First-principles data

r2SCAN meta-GGA gives Am2 O5 Ra3 Te1 (Pmmm, #47) an average volume per atom of 23.4 Å3/atom.
r2SCAN meta-GGA predicts that Si3 Ti3 V2 (P6₃/mcm, #193) has an average volume per atom of 14.3 Å3/atom.